Computed values

compound  space group  functional  density of states within about 0.2 eV of the Fermi level [states/eV per atom]
Ti5Ag  Cmmm  HSE06  0.812